First-principles data

- near-interface oxygen vacancy at the Al<sub>2</sub>O<sub>3</sub>/In<sub>0.5</sub>Ga<sub>0.5</sub>As(001) interface with cation termination, 2.0 Å into the amorphous Al2O3 from interface 1, the upper cation-terminated (001) face of In0.5Ga0.5As against Al2O3, total charge +2, reaction: H in the O vacancy + H on a nearby anion → the vacancy + H2: HISS + transition-state theory with a kT/h prefactor (remark: one path at one site in one model; not checked against measurements) log10 of the ZPE-corrected forward rate constant in s⁻¹ at 125 °C -7.1, log10 of the ZPE-corrected forward rate constant in s⁻¹ at 400 °C 1.3, common logarithm of the zero-point-corrected back-reaction rate in s⁻¹ at 125 °C -0.1, common logarithm of the zero-point-corrected back-reaction rate in s⁻¹ at 400 °C 5.4
- O vacancy near the SiO<sub>2</sub> interface on the polar faces of 4H-SiC (model 3), 0.6 Å into the amorphous SiO2 from interface 1, the Si face, (0001), of 4H-SiC against SiO2, total charge 0, reaction: Si-Si + H2 → Si-H + H-Si: r2SCAN+rVV10 + transition-state theory with a kT/h prefactor (remark: one path at one site in one model; not checked against measurements) log10 of the ZPE-corrected forward rate constant in s⁻¹ at 125 °C -20.8, log10 of the ZPE-corrected forward rate constant in s⁻¹ at 400 °C -6.8, common logarithm of the zero-point-corrected back-reaction rate in s⁻¹ at 125 °C -1.5, common logarithm of the zero-point-corrected back-reaction rate in s⁻¹ at 400 °C 4.6